First-principles data

formula & symmetry & functional & E$_{mix}$ (ref. HfO$_{2}$ and ZrO$_{2}$, both Pca21) [meV atom⁻¹] \\
\hline
HfZrO$_{4}$ & Pc & DFT (PBE) & 0.354 \\